First-principles data

Crystal  Theory  Remark  Closest Zr-Zr approach [Å]
(31-42) boundary between twin-related grains of close-packed hexagonal Zr  r2SCAN  may depend on the cell's size  2.80